Computed values

1. (101) surface of α-cristobalite SiO2 with a single-silanol density of 4.9 nm⁻², O atom (in C3H8AlO2; bonded to H and Al) of the adsorbed product of the step O-AlMe(OiPr)* + H2O → O-Al(OH)(OiPr)* + CH4 (earlier: AlMe2(OiPr) monomer binds at O-H and loses Me as CH4), adsorbate coverage of 0.61 per nm²: r²SCAN ΔSCF on r²SCAN+rVV10 geometries (remark: its lab check passed, but had no case like this; the product may have lower forms) core-level O 1s binding energy (from the vacuum level of the adsorbate-free surface, calibrated to one measured line) 537.27 eV, core-level O 1s binding-energy shift (relative to the substrate's own line) -0.70 eV, initial-state part of the O 1s shift (relative to the substrate's own line) -1.40 eV, final-state (screening) part of the O 1s shift (relative to the substrate's own line) 0.70 eV
2. fluorinated (-111) surface of monoclinic HfO2 with 18.3 F atoms per nm², surface O atom (bonded to 3 Hf; 4.6 Å below the adsorbate-free surface's top heavy atom; one of 3 alike) beside reacted F2 (split into 2 × F (on Hf)), adsorbate coverage of 0.76 per nm²: PBEsol ΔSCF on r²SCAN+rVV10 geometries (remark: its lab check passed, but had no case like this; the surface is metastable, as it has a lower form; other products may be lower) core-level O 1s binding energy (from the vacuum level of the adsorbate-free surface, calibrated to one measured line) 537.39 eV, core-level O 1s binding-energy shift (relative to the substrate's own line) -0.44 eV